Li7AlNb2O10(1-10) slab (P-1) / DFT-r2SCAN / E_surf: 0.97 J/m²